DFT results

w-BN, (10-10) slab
functional: r2SCAN
surface energy: 2.16 J m-2

Zn4GeS6 (#9), (101) slab
functional: r2SCAN
surface energy: 0.33 J m-2

KMnO4 (#62), (211) slab, spin-paired calculation
functional: r²SCAN+U
surface energy: 0.17 J m-2

InPaO3 (R3m), (11-20) surface
functional: r²SCAN+rVV10
surface energy: 0.91 J m-2

Mg10Ni3O16 (#59), (101) slab, spin-paired calculation
functional: r2SCAN
surface energy: 2.06 J m-2

U2Co3Be (#194), (10-13) slab, spin-paired calculation
functional: PBEsol
surface energy: 2.62 J m-2

Ir2TeS3 (#62), (001) slab
functional: r²SCAN+rVV10
surface energy: 0.94 J m-2

Ga2Ge2S5 (#33), (100) slab
functional: r2SCAN
remark: perhaps lowered by a distortion
surface energy: 0.35 J m-2

DyNiTl (#189), (11-21) slab, spin-paired calculation
functional: r2SCAN
surface energy: 1.09 J m-2

Ni3Sn-type UPt3, (0001) slab
functional: PBEsol
surface energy: 1.53 J m-2

Mn2SnO6 (#162), (11-22) slab
functional: r2SCAN
surface energy: 1.48 J m-2

NaGdAg8Cd2Sn4Se8S8 (#5), (11-2) slab
functional: r²SCAN+rVV10
remark: may be polar
surface energy: 0.53 J m-2

Tb5Ag2Sb (#140), (112) slab
functional: r²SCAN+rVV10
surface energy: 1.30 J m-2

Sr2BeSb2 (#72), (010) slab
functional: r²SCAN+rVV10
surface energy: 0.61 J m-2

LuSc2N (P63/mmc), (10-12) surface
functional: r2SCAN
surface energy: 1.41 J m-2

SrO2·8H2O (#13), (111) slab
functional: r2SCAN
surface energy: 0.37 J m-2

KBa2SrRu2O9 (#194), (10-11) slab
functional: r2SCAN
surface energy: 0.77 J m-2

NiGe2 (#225), (110) slab, spin-paired calculation
functional: r2SCAN
surface energy: 0.88 J m-2

TiVO4(OH) (Pnma), (100) surface
functional: r²SCAN+U+rVV10
remark: perhaps lowered by a distortion
surface energy: 0.75 J m-2

Rh2Si3Te3 (#7), (011) slab
functional: r²SCAN+rVV10
remark: may be polar
surface energy: 0.93 J m-2

pyrochlore Lu2Ge2O7, (110) slab
functional: r2SCAN
remark: may be polar
surface energy: 1.78 J m-2

La24Cu21Sb32 (#146), (10-11) slab
functional: r2SCAN
surface energy: 0.98 J m-2

tetragonal CaTiO3 perovskite, (110) slab
functional: r²SCAN+rVV10
surface energy: 1.44 J m-2

NaAgSnTe2 (Pnma), (011) surface
functional: r²SCAN+rVV10
surface energy: 0.41 J m-2